Simulation summary

Crystal; Symmetry; Functional; net magnetic moment μ [μ_B/atom]
NiPt3B; R-3m, #166; DFT-r2SCAN; 0.0
TiFe12; I4/mmm, #139; DFT-r2SCAN; 2.3